Calculated properties

crystal  symmetry  case  method  remark  result  experiment
SrMn2O8  P-3m1  -  r2SCAN+D3(BJ)  -  calculated smallest direct gap 1.933 eV  -
monoclinic ordered Na₀.₅Li₀.₅HS  Pm  -  SCAN  doubtful: it includes the strain energy of another functional's geometry  E_f -0.85 eV/atom  -
antiperovskite Sc₃InN  Pm-3m  +1% uniaxial strain parallel to [001]  mBEEF  -  power reflection coefficient at 589 nm 45.76 %; 589 nm refractive index 3.733; imaginary refractive index (589 nm) 2.264; 193 nm refractive index 1.126; imaginary refractive index (193 nm) 2.043  -
rhombohedral MgGe₂  R-3m  -  LDA  -  E_f -0.06 eV/atom  -
β-O  R-3m  -  rVV10  doubtful  ⟨dNN⟩ 1.229 angstrom; unit cell dimension a 3.332 angstrom; c-axis length 11.03 angstrom  a = 3.307, c = 11.256 Å (β)
tetragonal Y₂Pb  P4/nmm  -  r2SCAN  -  N(E) within ~0.2 eV of EF 0.545 states/eV per atom; arithmetic mean of the Voigt and Reuss shear moduli 37.33 GPa; Young's modulus E in the Hill approximation 92.02 GPa; elastic stiffness coefficient c11 88.32 GPa; elastic stiffness coefficient c12 41.89 GPa; elastic stiffness coefficient c13 31.62 GPa  -
monoclinic ordered Ba₀.₅Ca₁.₅SnSb₂  C2  at a pressure of 2 GPa  r2SCAN  -  unit cell dimension a 8.574 angstrom; b-axis length 9.249 angstrom; c-axis length 8.560 angstrom; density 5.429 g/cm³; ⟨dNN⟩ 3.142 angstrom; shortest Ca–neighbor distance in the first coordination shell 3.246 angstrom  -
triclinic LiCd₂GaSe₃S  P1  -  AM05  doubtful: it includes the strain energy of another functional's geometry  E_rel (reference: Cm ordering, 67% unlike pairs) 22.14 meV per atom  -
tetragonal CaLiSb₂  I4/mmm  -  PBEsol  -  mean atomic volume 24.5 Å³ per atom  -
orthorhombic Nb₅Cd  Cmmm  -  LDA  -  mean atomic volume 17.6 Å³ per atom  -
rhombohedral B₃N₂As  R32  biaxially strained by -2.25% in the (0001) plane, cell otherwise fixed  r2SCAN+rVV10  -  E_strain 17.12 meV per atom; mean biaxial stress (tension positive) -9.708 GPa  -
orthorhombic GaBN₂  Aem2  at a pressure of 2 GPa  LDA  -  harmonic average of the effective mass of holes over crystal directions 1.106 m₀  -
tetragonal La₂RhPt₃Si₄  P-4m2  -  PET-OMAD-S (machine-learned potential)  -  E_f -1.15 eV/atom  -
Rb2MnBr4  I4/mmm  on the lattice of Rb2MnCl4  rSCAN  -  magnetic moment 0.71 Bohr magnetons per atom  -
B19 MoPt  -  +1% uniaxial strain parallel to [100]  HSE06  -  mean atomic volume 15.0 Å³ per atom  -
monoclinic MnFe₆  C2/m  +2% uniaxial strain parallel to [010]  PBEsol  not the ground state; doubtful  mean atomic volume 10.1 Å³ per atom  -
monoclinic Na₅BiO₅  C2/m  -  SevenNet-0 (machine-learned potential)  without LO-TO splitting  top zone-centre optical mode 518 cm^-1  -
trigonal Hf₂SnSSe₅  P3m1  (0001) plane strained biaxially by +1%  HSE06+D3  -  calculated smallest direct gap 1.871 eV; harmonic average of the effective mass of holes over crystal directions 0.297 m₀; E_strain 2.622 meV per atom; mean biaxial stress (tension positive) 1.401 GPa  -
tetragonal ZnSn₂Se₃  I4/mmm  constrained to the CdSn₂Se₃ lattice  HSE06  -  calculated band gap 0.00 eV  -
Hg2Cd3S4Se  I-4m2  on the lattice of Hg2Mg3S4Se  HSE06  -  ⟨dNN⟩ 2.509 angstrom; mean bond length between the Cd site and its 4 nearest neighbours 2.526 angstrom  -
orthorhombic Ba₂HfOS₃  Immm  (001) plane strained biaxially by -0.5%  evGW0@r2SCAN  -  calculated smallest direct gap 3.177 eV  -
monoclinic ordered Hf₀.₇₅Zr₀.₂₅S₂  P2/m  -  rev-vdW-DF2  -  mean atomic volume 22.9 Å³ per atom  -
rhombohedral TaMo₂Ni  R-3m  -  PBEsol  without LO-TO splitting  top zone-centre optical mode 245 cm^-1  -
Ag2Al  Pmmn  -1.5% biaxial strain in the (001) plane  MS2  -  N(E) within ~0.2 eV of EF 0.311 states/eV per atom  -